Formula & System & Method & Remark & Mean tilt of the tails from the surface normal [degrees] \\
\hline
bare Al(111) & ordered monolayer of the thiol C11H24OS (R-SH → RS* + ½ H2, R = 11-hydroxyundecyl), 4.15 molecules per nm², 2 per cell & rev-vdW-DF2 & this kind of calculation missed its lab check; such tilts were far too large & 42.5 \\
clean Cu(110) & ordered monolayer of the amine C8H19N (R-NH2 → RNH2*, R = octyl), 4.46 molecules per nm², 2 per cell & rev-vdW-DF2 & this kind of calculation missed its lab check; such tilts were far too large & 37.5 \\
bare TiC(100) surface & ordered monolayer of the thiol C6H6S (R-SH → RS* + ½ H2, R = phenyl), 4.29 molecules per nm², 2 per cell & rev-vdW-DF2 & this kind of calculation missed its lab check; such tilts were far too large & 36 \\
bare NiAl(110) surface & ordered monolayer of the phosphonic acid C4H11O3P (R-PO(OH)2 → RPO3H* + ½ H2, R = butyl), 3.46 molecules per nm², 2 per cell & rev-vdW-DF2 & this kind of calculation missed its lab check; such tilts were far too large & 47 \\
clean Ru(0001) & ordered monolayer of the carboxylic acid C7HF5O2 (R-COOH → RCOO* + ½ H2, R = pentafluorophenyl), 3.17 molecules per nm², 2 per cell & rev-vdW-DF2 & this kind of calculation missed its lab check; such tilts were far too large & 5 \\
bare α-Al$_2$O$_3$(1$\bar{1}$02) slab & ordered monolayer of the amine C10H6F17N (R-NH2 → RNH2*, R = 1H,1H,2H,2H-perfluorodecyl), 2.74 molecules per nm², 2 per cell & rev-vdW-DF2 & this kind of calculation missed its lab check; such tilts were far too large & 48.5 \\
clean Nb(110) & ordered monolayer of the phosphonic acid C6H7O3P (R-PO(OH)2 → RPO3H* + ½ H2, R = phenyl), 5.21 molecules per nm², 2 per cell & rev-vdW-DF2 & this kind of calculation missed its lab check; such tilts were far too large; a packing that reacted further is lower, so the layer may not last & 17.5 \\
bare θ-TaN(0001), ending in Ta & ordered monolayer of the phosphonic acid C6H7O3P (R-PO(OH)2 → RPO3H* + ½ H2, R = phenyl), 4.48 molecules per nm², 2 per cell & rev-vdW-DF2 & this kind of calculation missed its lab check; such tilts were far too large; a packing with broken molecules is lower, so the layer may not last & 3 \\
H-terminated Ge(100)-(2×1) (one H per dimer atom) & ordered monolayer of the alkene C14H25F3 (Ge-H* + R-CH=CH2 → Ge-CH2CH2R*, R = 12,12,12-trifluorododecyl), 3.13 molecules per nm², 2 per cell & rev-vdW-DF2 & this kind of calculation missed its lab check; such tilts were far too large & 54.5 \\
clean Ir(111) & ordered monolayer of the phosphonic acid C12H11O3P (R-PO(OH)2 → RPO3H* + ½ H2, R = biphenyl-4-yl), 3.93 molecules per nm², 2 per cell & rev-vdW-DF2 & this kind of calculation missed its lab check; such tilts were far too large & 34 \\
bare RuAl(110) surface & ordered monolayer of the thiol C12H26S (R-SH → RS* + ½ H2, R = dodecyl), 5.32 molecules per nm², 2 per cell & rev-vdW-DF2 & this kind of calculation missed its lab check; r2SCAN+rVV10's magnetism here may be an artefact; such tilts were far too large & 27 \\
bare RuO$_2$(110) surface & ordered monolayer of the phosphonic acid C4H11O3P (R-PO(OH)2 → RPO3H* + H*, R = butyl, H* on a surface anion), 3.4 molecules per nm², 2 per cell & rev-vdW-DF2 & this kind of calculation missed its lab check; r2SCAN+rVV10's magnetism here may be an artefact; such tilts were far too large; a proton has passed between the heads, so the equation gives their average form; without spin, though the layer may be magnetic & 59.5 \\
clean Pd(111) & ordered monolayer of the phosphonic acid C18H39O3P (R-PO(OH)2 → RPO3H* + ½ H2, R = octadecyl), 4.36 molecules per nm², 2 per cell & rev-vdW-DF2 & this kind of calculation missed its lab check; r2SCAN+rVV10's magnetism here may be an artefact; such tilts were far too large; without spin, though the layer may be magnetic & 42 \\
hydroxylated monoclinic ZrO2(-111), with 4.5 bridging OH per nm² & ordered monolayer of the silanetriol C18H40O3Si (O-H* + R-Si(OH)3 → O-Si(OH)2R* + H2O, R = octadecyl), 4.51 molecules per nm², 2 per cell & rev-vdW-DF2 & this kind of calculation missed its lab check; such tilts were far too large; the silanes aren't cross-linked; includes a rearrangement of the surface & 40 \\
clean Rh(111) & ordered monolayer of the amine C12H27N (R-NH2 → RNH2*, R = dodecyl), 4.6 molecules per nm², 2 per cell & rev-vdW-DF2 & this kind of calculation missed its lab check; such tilts were far too large & 36 \\
bare w-ZnO(10$\bar{1}$0) & ordered monolayer of the phosphonic acid C11H25O3P (R-PO(OH)2 → RPO3H* + H*, R = undecyl, H* on a surface anion), 2.39 molecules per nm², 2 per cell & rev-vdW-DF2 & this kind of calculation missed its lab check; such tilts were far too large; protons moved, so the layer isn't quite the equation's product & 63 \\